Within GGA-PBEsol, AgGaC (#216) is found to have a volume per atom of 14 Å³ per atom.
Within GGA-PBEsol, low cristobalite (SiO2) (at 7.5 GPa) is found to have a me* of 0.46 mₑ. Measurements on SiO2 (amorphous) find an electron mass of 0.5 m_e (film, tunnelling effective mass, thermally grown thin oxide, Fowler-Nordheim tunnelling).
Ba2RuTaO6 (#225) was studied in r2SCAN meta-GGA, where its magnetization M equals 0.1 μB/atom.
ScYAl2N4 (#6) was studied in PW91, where its calculated min. direct gap equals 2.642 eV.
FeCrO3 (R32) was studied in r2SCAN meta-GGA, where its maximum local spin moment equals 3.994 μB.
Within HSEsol, ZnCr2Se4 (Fd-3m) (-2.4% uniaxial strain along [111]) is found to have a maximum local spin moment of 3.208 μB. Measurements on unstrained ZnCr2Se4 (Fd-3m) find an ordered moment of 3 μB (for Cr, 4.2 K).
Within rigid-ion Morse (force field), MgZnO2 (#156) (uniaxial strain ε = -1.5% along [11-20]) is found to have an E_strained − E_unstrained of 0.798 meV atom⁻¹ and a uniaxial stress (tension positive) of -1.454 GPa.
Within PET-OMat-S (machine-learned potential), PbGe3 (#63) (lattice fixed to that of SnGe3) is found to have a lowest zone-center optical phonon frequency (negative if imaginary) of 22.94 cm-1.